r2SCAN+rVV10 predicts that Fd-3m ZrW2(100) on Fdd2 TiP2S6(100) has a shortest interfacial contact distance of 2.33 Å and an interfacial dipole energy of -1.76 eV.